Ti5AlC2 (P-6m2) was studied in PET-OMAD-S (machine-learned potential) (remark: without LO-TO splitting), where its top zone-centre optical mode equals 650 cm-1. Within GGA-PBEsol, orthorhombic Cd$_{4}$SSe$_{3}$ (Pmn2$_{1}$, orthorhombic) (external pressure of 4.5 GPa) (remark: without LO-TO splitting) is found to have a top zone-centre optical mode of 300 cm-1.